crystal & space group & system & theory & remark & result \\
\hline
KLiTi$_4$O$_8$ & F$\bar{4}$3m & neutral oxygen self-interstitial, 28 atoms per supercell, pure elements as reference & vdW-DF-C09 & doubtful: it includes the strain energy of another functional's geometry & E$_{form}$ -4.01 eV \\
ZnI$_2$ (zinc iodide) & - & bromine substitutional on iodine in a sheet, 1 of 24 replaced & LDA & - & CBM depth below vacuum 3.31 eV \\
Cu$_2$Sb (dicopper antimonide) & - & (001)-oriented slab, t ≈ 12 Å, outermost Sb atoms replaced with Pb & r2SCAN & - & electron work function 4.08 eV \\
alpha-silver(II) fluoride & Pbca & 2D sheet, 2 ML & r2SCAN & - & electron work function 6.95 eV \\
Hf$_7$ZrN$_8$ & P$\bar{6}$m2 & carbon substitutional on nitrogen (site 4 of 4), x_C = 4.17% & PBEsol & - & density of electronic states g(E) within roughly 0.4 eV on either side of the Fermi level 0.241 states/eV per atom \\
Nb3S4 & P63/m & neutral S vacancy (6-fold site), 28-atom cell & r2SCAN & - & average outward movement of the atoms coordinating the defect site 0.014 angstrom; maximum host-atom displacement 0.066 angstrom \\
Ga$_5$AlPAs$_5$ & P3m1 & - & PBE & - & a-axis lattice constant 4.021 angstrom; unit cell dimension c 19.88 angstrom \\
Mn2Fe2Ni7Pt5 & I-42m & - & PET-OMat-S (machine-learned potential) & - & Hill shear modulus 86.79 GPa; VRH Young's modulus 222.4 GPa; frequency of the highest optical mode at Γ in the computed cell 254.2 cm^-1; energy relative to the composition-weighted average of MnFeNi$_6$ and MnFePt$_6$ in their P4/mmm forms -38.31 meV/atom \\
NaMnO$_2$ (sodium manganese dioxide) & P2/c & cadmium substitutional on sodium, 1 of 8 replaced & PBE & - & a-axis lattice constant 2.891 angstrom; lattice constant b 6.370 angstrom; unit cell dimension c 5.689 angstrom; average of the 6 shortest interatomic distances from the doping site 2.369 angstrom; change in average atomic volume 1.347 % \\
α-Sr2VO4 & I4/mmm & - & PBE & - & density of electronic states g(E) within roughly 0.2 eV on either side of the Fermi level 0.334 states/eV per atom; spin polarization P close to the Fermi level 83.19 %; largest atomic spin magnetic moment 0.622 μ_B \\
MoSTe & - & sheet & PBEsol & doubtful & CBM depth below vacuum 4.78 eV \\
HfTiC$_2$ & R$\bar{3}$m & - & rSCAN & - & density of electronic states g(E) within roughly 0.4 eV on either side of the Fermi level 0.140 states/eV per atom \\